Simulation summary

| Formula | Space group | Case | Method | Result |
|---|---|---|---|---|
| Sn₆Au₃Ni₂Co | C2/m, No. 12 | Pd at the Ni position, doped with 25% palladium | DFT-r2SCAN | lattice constant a 12.84 Å; lattice constant b 4.141 Å; lattice constant c 8.927 Å; mean distance from the doped site to its 8 nearest neighbours 2.718 Å; change in volume per atom 1.558 % |
| MgLiCsS₂ | I-4m2, No. 119 | - | DFT-r2SCAN | lattice constant a 4.192 Å; lattice constant c 14.17 Å |
| SnIn₂Ag₅ | Pmmm, No. 47 | - | DFT-r2SCAN | lattice constant a 4.220 Å; lattice constant b 4.294 Å; lattice constant c 8.682 Å |
| Ga2Al2As3Sb | Cmm2 | - | DFT-r2SCAN | lattice constant a 8.196 Å; lattice constant b 8.207 Å; lattice constant c 5.792 Å; density 4.602 g/cm³; mean distance to the nearest neighbour 2.494 Å; mean distance from Al to its 4 nearest neighbours 2.509 Å |
| BaZrO3 | R-3c | Hf substituting for Zr, 1 in 6 | DFT-r2SCAN | lattice constant a 5.941 Å; lattice constant c 14.55 Å; mean distance from the doped site to its 6 nearest neighbours 2.089 Å; change in volume per atom -0.303 % |
| CdSnPAs | I212121 | Si substituting for As, 1 in 10 | DFT-r2SCAN | lattice constant a 6.000 Å; lattice constant b 6.047 Å; lattice constant c 11.82 Å; mean distance from the doped site to its 4 nearest neighbours 2.557 Å; change in volume per atom -0.252 % |
| SnMgO₂ | Aem2, No. 39 | - | r²SCAN+D3(BJ) | lattice constant a 10.16 Å; lattice constant b 4.360 Å; lattice constant c 4.880 Å |
| Sn₃Ge₄ | R-3m, No. 166 | Ga at the Ge position (site 2 of 4), 1 out of 24 | DFT-r2SCAN | lattice constant a 4.287 Å; lattice constant c 73.77 Å; mean distance from the doped site to its 4 nearest neighbours 2.614 Å; change in volume per atom -0.057 % |
| Nb2WAlC2 | P3m1 | - | DFT-r2SCAN | lattice constant a 3.083 Å; lattice constant c 19.07 Å |
| HfSeH2 | R3m | - | DFT-HSE06 | lattice constant a 3.473 Å; lattice constant c 13.69 Å; density 9.038 g/cm³; mean distance to the nearest neighbour 2.166 Å; mean distance from Hf to its 6 nearest neighbours 2.086 Å |
| Sc5Al3N8 | R-3m | As substituting for N (site 3 of 4), 3.12% As | DFT-r2SCAN | lattice constant a 3.096 Å; lattice constant c 60.46 Å; mean distance from the doped site to its 6 nearest neighbours 2.400 Å; change in volume per atom 2.480 % |
| Pt₃RhSc₃ | R-3, No. 148 | Zr at the Sc position, doped with 3.33% zirconium | DFT-r2SCAN | lattice constant a 12.23 Å; lattice constant c 5.558 Å; mean distance from the doped site to its 8 nearest neighbours 2.782 Å; change in volume per atom 0.204 % |